HSE06 predicts that Ca on Al's site in alpha-Al2O3 in R-3c (charge +1, spin 1, about C1 symmetry, nucleus: O with 3 Al at 1.86 to 1.95 Å, 1 O at 2.14 Å and 1 Ca at 2.16 Å, 2.14 Å from the atom with the most spin) has an isotropic ¹⁷O hyperfine coupling a of -32.8 MHz, an axial ¹⁷O hyperfine coupling b (A∥ = a + 2b) of -36.2 MHz, a quadrupole coupling eQVzz/h of ¹⁷O of -6.76 MHz, a field-gradient asymmetry η of 0.25, a net spin on the atom (in its Voronoi cell) of 0.433 electrons and a net s spin on the atom (in its PAW sphere) of 0.011 electrons.